Calculated properties

We ran DFT-r2SCAN on the (111) surface of cubic potassium hexafluorohafnate [Fm-3m] and found that its CO bond length after adsorption is 1.126 angstrom.